First-principles data

compound  symmetry  system  theory  remark  result
orthorhombic ZrSi  Cmcm  Si randomly substituted for Zr, 6.2 per 100 lattice sites, or 12% of the Zr sites  r2SCAN on PBEsol geometries  many defects may have changed form on relaxing; not fully relaxed  electronic density of states at the Fermi energy, N(E$_{F}$) 0.35 states/(eV atom)
Ta  Im-3m  free-standing 0.47 nm thick (110) film, 2 atomic layers  PBEsol + non-self-consistent spin-orbit coupling on rescaled r2SCAN geometries  -  electronic density of states at the Fermi energy, N(E$_{F}$) 1.51 states/(eV atom)
tetragonal NbAs  I4$_{1}$md  freestanding 1.18-nm-thick (001)-oriented thin film, 8 atomic layers, unlike faces with the top one Nb-terminated, with 8.3 F atoms/nm² adsorbed in an ordered layer on the top face  RPBE on rescaled r2SCAN geometries  -  DOS at E$_{F}$ per conductor atom 0.525 states/(eV atom)
cubic RuAl  Pm$\bar{3}$m  unsupported Ø 0.98 nm nanowire with [110] axial orientation, made, 24 atoms per repeat, as Al12Ru12  r²SCAN  magnetic here, unlike the bulk, perhaps spuriously  electronic density of states at the Fermi energy, N(E$_{F}$) 0.648 states/(eV atom)
cubic ZrN  Fm$\bar{3}$m  Si randomly substituted for Zr, 2.9 per 100 lattice sites, or 6% of the Zr sites  LDA on PBEsol geometries  -  electronic density of states at the Fermi energy, N(E$_{F}$) 0.32 states/(eV atom)
orthorhombic Ni$_{2}$Si  Pnma  Ni randomly substituted for Si, 12.0 per 100 lattice sites, or 36% of the Si sites  GGA-PBEsol  a cell changed shape, which a film might not allow  electronic density of states at the Fermi energy, N(E$_{F}$) 0.84 states/(eV atom)
cubic NiAl  Pm$\bar{3}$m  freestanding 1.21-nm-thick (110)-oriented thin film, 6 atomic layers, with 8.6 F atoms/nm² adsorbed in an ordered layer on the top face  RPBE on rescaled r2SCAN geometries  -  DOS at E$_{F}$ per conductor atom 0.548 states/(eV atom)
cubic Au  Fm$\bar{3}$m  unsupported Ø 0.48 nm nanowire with [110] axial orientation, made, 3 atoms per repeat  r²SCAN  -  electronic density of states at the Fermi energy, N(E$_{F}$) 0.540 states/(eV atom)
cubic Rh  Fm$\bar{3}$m  freestanding 0.95-nm-thick (100)-oriented thin film, 5 atomic layers  PBEsol + non-self-consistent spin-orbit coupling on rescaled r2SCAN geometries  -  electronic density of states at the Fermi energy, N(E$_{F}$) 1.40 states/(eV atom)
hexagonal TaSi$_{2}$  P6$_{2}$22  anti-site disordering, long-range order parameter 0.50, where 1 is ordered and 0 random  r2SCAN on PBEsol geometries  the lattice partly rebuilt itself on relaxing; a cell changed shape, which a film might not allow  electronic density of states at the Fermi energy, N(E$_{F}$) 0.38 states/(eV atom); ΔE per atom with respect to the ideal crystal 0.395 eV atom⁻¹
cubic Cu  Fm$\bar{3}$m  freestanding 0.18-nm-thick (100)-oriented thin film, 1 atomic layer  RPBE on rescaled r2SCAN geometries  -  electronic density of states at the Fermi energy, N(E$_{F}$) 0.307 states/(eV atom)
cubic Nb  Im$\bar{3}$m  unsupported Ø 0.75 nm nanowire with [111] axial orientation, made, 7 atoms per repeat  RPBE on rescaled r2SCAN geometries  -  electronic density of states at the Fermi energy, N(E$_{F}$) 1.14 states/(eV atom)
TaC  Fm-3m  randomly placed B atoms on C sites, 12.0 per 100 lattice sites, or 24% of the C sites  GGA-PBEsol  -  electronic density of states at the Fermi energy, N(E$_{F}$) 0.29 states/(eV atom)
hexagonal MoP  P$\bar{6}$m2  freestanding 3.02-nm-thick (0001)-oriented thin film, 19 atomic layers, both faces P-terminated  r²SCAN  -  electronic density of states at the Fermi energy, N(E$_{F}$) 0.425 states/(eV atom)
monoclinic CuAl  C2/m  vacancies created by randomly removing Al atoms, 3.0 per 100 lattice sites, or 6% of the Al sites  GGA-PBEsol  -  electronic density of states at the Fermi energy, N(E$_{F}$) 0.21 states/(eV atom)
cubic Mo  Im$\bar{3}$m  freestanding 0.89-nm-thick (110)-oriented thin film, 4 atomic layers  r²SCAN  -  electronic density of states at the Fermi energy, N(E$_{F}$) 0.846 states/(eV atom)
hexagonal WC  P$\bar{6}$m2  freestanding 1.28-nm-thick (0001)-oriented thin film, 9 atomic layers, both faces W-terminated  RPBE on rescaled r2SCAN geometries  -  electronic density of states at the Fermi energy, N(E$_{F}$) 0.189 states/(eV atom)
amorphous phase of CoSi$_{2}$  -  melt-quenched  r2SCAN on PBEsol geometries  not fully relaxed; a learned potential made the glass  D(E$_{F}$) 0.32 states/(eV atom); energy above the Fm-3m crystal 0.333 eV/atom
orthorhombic IrSi  Pnma  vacancies created by randomly removing Si atoms, 3.0 per 100 lattice sites, or 6% of the Si sites  LDA on PBEsol geometries  a cell changed shape, which a film might not allow  electronic density of states at the Fermi energy, N(E$_{F}$) 0.25 states/(eV atom)
amorphous phase of Cu$_{80}$C$_{20}$  -  melt-quenched  r2SCAN on PBEsol geometries  some light atoms bonded to each other; not fully relaxed; a learned potential made the glass  D(E$_{F}$) 0.25 states/(eV atom)
Al3Zr  I4/mmm  randomly placed Zr vacancies, D023 structure, 12.0 per 100 lattice sites, or 48% of the Zr sites  GGA-PBEsol  a cell changed shape, which a film might not allow  electronic density of states at the Fermi energy, N(E$_{F}$) 0.40 states/(eV atom)
cubic IrAl  Pm$\bar{3}$m  freestanding 0.64-nm-thick (110)-oriented thin film, 3 atomic layers, with 7.9 N atoms/nm² adsorbed in an ordered layer on the top face  RPBE on rescaled r2SCAN geometries  -  DOS at E$_{F}$ per conductor atom 0.749 states/(eV atom)
cubic Al  Fm$\bar{3}$m  unsupported Ø 1.27 nm nanowire with [111] axial orientation, made, 55 atoms per repeat  RPBE on rescaled r2SCAN geometries  -  electronic density of states at the Fermi energy, N(E$_{F}$) 0.391 states/(eV atom)
tetragonal TiAl  P4/mmm  vacancies created by randomly removing Al atoms, 5.9 per 100 lattice sites, or 12% of the Al sites  LDA on PBEsol geometries  -  electronic density of states at the Fermi energy, N(E$_{F}$) 0.99 states/(eV atom)